First-principles data

HSE predicts that a (010)-oriented BaSr5O6 surface (C2/m) (11.0 Å thick film) has a calculated bandgap energy of 2.7 eV.
r2SCAN+rVV10 predicts that an antimony-on-bismuth substitution (Sb_Bi) (site 1 of 2) in SiBi4Te7 (P-3m1) (1 in every 16 substituted) has a substitution energy of 0.3 eV.
GGA-PBEsol gives Po2SO3 (Pn-3m) a formation energy from the elements of -0.4 eV atom⁻¹.
HSE gives a neutral missing nickel atom (v_Ni) (site 1 of 3) in ScNi7 (P-6m2) (24 atoms per supercell) an electronic DOS in a window of about ±0.4 eV centered on the Fermi energy of 0.264 states/eV per atom, a spin polarization around the Fermi energy of -25.49 %, a total spin moment per cell of 12.54 Bohr magnetons and a highest spin magnetic moment among all atomic sites of 0.903 Bohr magnetons.
GGA-PBEsol predicts that LaNiGe2 (Pnma) has an atomic volume of 19 Å^3/atom.
r²SCAN gives a titanium-on-chromium substitution (Ti_Cr) (next to 2 Br and 4 Te) in a sheet of ordered CrTeBr0.5I0.5 (1 in every 12 substituted) an electronic DOS in a window of about ±0.4 eV centered on the Fermi energy of 0.208 states/eV per atom, a spin polarization around the Fermi energy of 70.45 %, a total spin moment per cell of 34.25 Bohr magnetons and a highest spin magnetic moment among all atomic sites of 3.332 Bohr magnetons.
GGA-PBEsol predicts that a (001)-oriented cotunnite-type MnF2 surface (3.4 Å thick film) (remark: not the ground state) has a surface energy of 0.1 J/m².
r²SCAN gives a strontium-on-barium substitution (Sr_Ba) in Ba4Sb3 (I-43d) (1 in every 16 substituted) an electronic DOS in a window of about ±0.4 eV centered on the Fermi energy of 0.945 states/eV per atom.
PBE0@PBE gives the (11-20) surface of K4HgP2 (R-3m) (8.4 Å film) an EA of 2.0 eV.
TM predicts that a (11-20)-oriented KYO2 surface (P63/mmc) (6.9 Å thick film) (remark: doubtful: it includes the strain energy of another functional's geometry) has a surface energy of 1.2 J/m².
vdW-DF-cx gives a (110)-oriented MgRuCoSi surface (F-43m) (12.3 Å thick film) (remark: doubtful: it includes the strain energy of another functional's geometry) a surface energy of 2.1 J/m².
GGA-PBEsol gives a neutral missing zirconium atom (v_Zr) (11-fold site) in Zr5Zn2Sn (Fmmm) (32 atoms per supercell) an electronic DOS in a window of about ±0.4 eV centered on the Fermi energy of 1.253 states/eV per atom.
BLYP predicts that In substituting for Ag in Au2Ag (Fddd) (1 in 8) has an electronic DOS in a window of about ±0.4 eV centered on the Fermi energy of 0.267 states/eV per atom.
r²SCAN gives a neutral missing yttrium atom (v_Y) in La3Y2ScTe6 (C2/m) (36 atoms per supercell) a mean radial displacement of the defect's first coordination shell (positive outward) of -0.045 Å and a maximum atomic displacement in the host lattice of 0.072 Å.
rSCAN gives ordered Sn0.75Ge0.25O2 (Immm) a calculated bandgap energy of 1.7 eV.
optB88-vdW gives a (100)-oriented TiCo surface (Pnma) (10.4 Å thick film) (remark: doubtful: it includes the strain energy of another functional's geometry) a surface energy of 2.5 J/m².
HSE predicts that an iridium-on-platinum substitution (Ir_Pt) in Pt2PdAl (P4/mbm) (1 in every 16 substituted) has an electronic DOS in a window of about ±0.4 eV centered on the Fermi energy of 0.360 states/eV per atom.
PET-OMAD-S (machine-learned potential) predicts that IrZnGa (P-62m) (remark: without LO-TO splitting) has a highest optical phonon frequency at Γ of 246 cm⁻¹.
r2SCAN+rVV10 predicts that Ga7P4As3 (Cm) has a calculated widest DOS gap near the Fermi level EF of 1.573 eV and a calculated HOMO-LUMO energy gap ΔEHL of 1.573 eV.
r²SCAN gives Na2Li2V4SeS7 (Cm) an electron band mass of 0.86 m_e.
BEEF-vdW predicts that a (100)-oriented TaCo2B4 surface (Immm) (7.6 Å thick film) (remark: doubtful: it includes the strain energy of another functional's geometry) has a surface energy of 3.3 J/m².
r²SCAN gives a neutral barium self-interstitial (Ba_i) in ordered Ba0.5Sr0.5Pt4B (P6/mmm) (36 atoms per supercell) (remark: doubtful: a label or description may not fit the structure that was computed) an electronic DOS in a window of about ±0.4 eV centered on the Fermi energy of 0.415 states/eV per atom.
TM gives Zn2MnPN4 (Fmm2) a highest spin magnetic moment among all atomic sites of 3.543 Bohr magnetons.
GGA-PBEsol predicts that ordered ScMnSi0.25Ge0.75 (Pm) (remark: not the ground state) has a calculated bandgap energy of 0.0 eV.
GGA-PBEsol gives MgLaRu (P-62m) a formation energy from the elements of -0.1 eV atom⁻¹.
optB86b-vdW predicts that a neutral interstitial hydrogen atom (H_i) in Au14ZnIn (P4/mmm) (32-atom host supercell, chemical potentials taken from the elemental phases) (remark: doubtful: it includes the strain energy of another functional's geometry) has a formation energy E_f of 0.9 eV.
r²SCAN gives a (010)-oriented Zr2Ti3RuN6 surface (C2/m) (9.2 Å thick film) a work function of 3.0 eV.
GGA-PBEsol predicts that a film with its surfaces parallel to the (010) planes of Bi2InSbTe6 (~10 Å thick, indexed on the ordered crystal's axes, outermost Sb replaced by V) has an electronic DOS in a window of about ±0.2 eV centered on the Fermi energy of 0.606 states/eV per atom, a spin polarization around the Fermi energy of 24.01 % and a highest spin magnetic moment among all atomic sites of 2.513 Bohr magnetons.
r²SCAN predicts that a neutral oxygen self-interstitial (O_i) in NaSrTa2O6 (Cmmm) (30 atoms per supercell) has a maximum atomic displacement in the host lattice of 0.680 Å.
MACE-MPA-0 (machine-learned potential) gives CuAuO2 (P63/mmc) a formation energy from the elements of -0.4 eV atom⁻¹.
r²SCAN predicts that Zr3NbCo8 (Cm) has a lattice parameter a of 8.326 Å, a lattice parameter b of 4.807 Å and a cell parameter along the c axis of 8.333 Å.
HISS gives a (100)-oriented ordered Ga0.4Al0.6Sb surface (I-4m2) (8.7 Å thick film) a calculated bandgap energy of 1.5 eV.